Simulation summary

[PBEsol+SOC] Ti3RhCo8 (space group P2/m): net magnetic moment μ = 0.64 μB per atom